SevenNet-l3i5 (machine-learned potential) predicts that trigonal PtNi2Cu2Al5 (P3m1) has an elastic constant C44 of 28.32 GPa, a VRH Poisson's ratio of 0.374, a vL (polycrystal) of 5.273 km s⁻¹, an aggregate shear-wave velocity VS of 2.363 km s⁻¹ and a Debye temperature ΘD from the average sound velocity of 326.0 K.

DFT-PBE predicts that the orthorhombic V2RhCoGe2 (100) surface (Pmn21) (film thickness 5.6 Å) has a density of electronic states g(E) within roughly 0.2 eV on either side of the Fermi level of 1.013 states/eV per atom.